Simulation summary

r2SCAN meta-GGA predicts that Ti₂NbSiGe₅ (space group C2) has a V/N of 15.6 Å^3/atom.
HSE06 hybrid DFT predicts that monoclinic yttrium niobate has a theoretical band gap of 5.23 eV. As measured, YNbO4 (C2/c) has a band gap of 4.1 eV.